Computed values

Within HSE06 (partly with r2SCAN force constants) + T-matrix, an As interstitial defect in β-Si3N4 (charge state +2, 1 unpaired electron) (remark: not checked against measurements; the defect's scattering is probably a little low; a charged defect's resonance can depend on the cell's size; leaves out scattering by the defect's spin or reorientation; this method makes the pure crystal's conductivity far too high; rough, as an atom is too loosely held to be harmonic) is found to have a ν_res, lowest resonant scattering frequency of phonons, sharp or broad, from phase shifts of 1.6 THz.
An O atom (bonded to 3 In and 1 Zn; 3.90 Å from the defect) at an O vacancy holding one H (charge +1; as H on metal; the missing O was bonded to 4 In; nearest metals In at 2.1 Å, In at 2.2 Å, In at 2.4 Å, In at 2.8 Å and Zn at 3.7 Å) in a-In-Zn-O (cation ratio In:Zn = 2:1) was studied in LAK on r2SCAN geometries (remark: such values missed their lab check; a learned potential made the glass; the structure isn't a minimum in HSE06; the sign means little, as η is near 1), where its electric quadrupole coupling constant C_Q of the O-17 nucleus equals -3.09 MHz.